First-principles data

| crystal | symmetry | system | method | remark | result |
|---|---|---|---|---|---|
| Ni(CO)₄(ads) → Ni(CO)₃(ads) + CO(ads) on NiSi₂(111) (Si termination, Si precoverage 15.6 nm⁻²) | - | in-plane cell area 1.15 nm² | RPBE//rev-vdW-DF2 | - | Ea of the reverse step, with the products adsorbed apart as the reference 0.73 eV; transition-state level on the energy profile, with the gas-phase reactant as zero 1.26 eV |
| the reaction Mo(PhEt)2* → Mo(cyclo[C(CHCH3)CHCHCHCHCH])(PhEt)* + H* on Mo(321) precovered with 0.6 PhEt per nm² | - | 1.67 nm² cell, PhEt: ethylbenzene | harmonic transition-state theory on rev-vdW-DF2 | this method missed its lab check on clean surfaces' barriers; any barrier to entering the layer is left out; may be too fast, as any rise to the separated fragments isn't counted | log10 γ (reaction probability per gas-phase collision with the surface, no blocking by the layer, 300 °C) 0.0 |
| gaseous PCl2(NEt2) | - | name: dichloro(diethylamino)phosphine | G0W0@ωB97X-D3(BJ)//ωB97X-D3(BJ) | - | ionisation energy of occupied level 1, counted from the highest, degenerate levels grouped 9.4 eV; ionisation energy of occupied level 2, counted from the highest, degenerate levels grouped 9.8 eV; ionisation energy of occupied level 3, counted from the highest, degenerate levels grouped 11.1 eV; ionisation energy of occupied level 4, counted from the highest, degenerate levels grouped 11.7 eV; ionisation energy of occupied level 5, counted from the highest, degenerate levels grouped 11.9 eV; ionisation energy of occupied level 6, counted from the highest, degenerate levels grouped 12.5 eV |
| gold dialuminide | Fm-3m, #225 | vacancy-mediated Pt diffusion, Pt_Al + V_Al start, lowest-energy pair with Pt on the Au site, rich limits from the elemental phases or spontaneous vacancy formation, competing phases ignored | RPBE on r2SCAN geometries | the same calculation in r2SCAN missed its lab check; diffusion in real samples may be far faster | activation energy of diffusion with equilibrium vacancies, Au-rich 1.41 eV; activation energy of diffusion with equilibrium vacancies, Al-rich 2.04 eV |
| wurtzite AlN | P63mc | Ti on Al's site, charge -1, spin 1, about C3v symmetry, nucleus: Al with 4 N at 1.84 to 1.92 Å, 3.22 Å from the atom with the most spin, mean of 3 alike | DD-PBE0 on HSE06 geometries | - | ²⁷Al quadrupolar coupling constant -5.40 MHz; spin-up minus spin-down electron count in the atom's Voronoi cell 0.011 electrons |
| a-InZnO (In:Zn = 1:5) | - | defects: none | LAK on r2SCAN geometries | such values missed their lab check; a learned potential made the glass | mean size of the quadrupole coupling C_Q of ⁶⁷Zn, highest of 6 quenched samples 21.1 MHz; 1σ variation of the mean ⁶⁷Zn C_Q magnitude across 6 quenched samples 0.7 MHz |
| bare Co(0001) slab | - | surface Co atom (bonded to H and 9 Co; level with the adsorbate-free surface's top heavy atom; one of 2 alike) beside the adsorbed product of the step OMe* → H2C=O* + H* (earlier: OMe is adsorbed alone), adsorbed at an areal density of 1.19/nm² | RPBE ΔSCF on r2SCAN+rVV10 geometries | the product may have lower forms; about the mean of a spin-split line | EB(Co 2p3/2) − EB(substrate Co 2p3/2) -0.17 eV |
| elemental ruthenium | P6₃/mmc, #194 | (0001) cleavage through a layer of substitutional Co on Ru sites, 1 Co per primitive in-plane unit cell (planar density 15.79 × 10¹⁴ cm⁻²), electrically neutral cell, fracture plane between layers originally 2.13 Å apart | r2SCAN+rVV10 on r2SCAN geometries | the same calculation in r2SCAN missed its lab check | change in relaxed work of separation per Co atom (bulk-to-surface segregation energy, negative if embrittling) -0.37 eV; relative shift of the relaxed separation work from the pure-crystal value -14.5 % |